DFT results

With DFT (r2SCAN), we obtain for tungsten titanium oxide (WTiO4) [No. 115] a calculated band gap of 0.00 eV.

Calculations on intermetallic AgNiCuBi [No. 156] (lattice parameters set to AgAuCuBi values) with WC yield a calculated band gap of 0.00 eV.